formula & case & theory & remark & result \\
\hline
stepped H-covered Si(001)-(2×1) with SB steps of the nonrebonded type & reaction SnCl4(g) + H* → SnCl3* + HCl(g) (exchange with a surface group; the two bonds swap partners) at a surface Si atom at a step's edge, 4.73 nm² slab cell & HSE06-D3(BJ)//r2SCAN+rVV10 with a ωB97M-V cluster correction & not checked against measurements & energy of adsorption before reaction, with negative values for bound states -0.49 eV; net reaction energy including product desorption, from separated reactants to separated products -0.13 eV; ΔE$_{rxn}$ from the separated reactants to the adsorbed products, prior to desorption -0.39 eV; desorption energy of the gas-phase product 0.27 eV \\
α-cristobalite SiO2(101) with 4.9 single silanols per nm² & etch step (*O)3SiF + H2O(g) → (*O)2SiF(OH) + *OH (H2O breaking the Si-O back bond), 1.63 nm² cell & rev-vdW-DF2//r2SCAN+rVV10 & not checked against measurements & energy of adsorption before the reaction step (negative if bound) -0.64 eV; ΔE from the separated reactants to the product 0.55 eV; energy change of reaction from isolated reactants to product, best site found -0.11 eV \\
otherwise H-terminated Si(001)-(2×1) with rebonded SB steps & reaction PH3(g) → PH2* + H* (dissociative adsorption) at two neighbouring rebonded atoms at a step's foot (bare Ge and bare Ge), 4.73 nm² slab cell & HSE06-D3(BJ)//r2SCAN+rVV10 & not checked against measurements & energy of adsorption before reaction, with negative values for bound states -1.10 eV; ΔE$_{rxn}$ from the separated reactants to the product -2.11 eV \\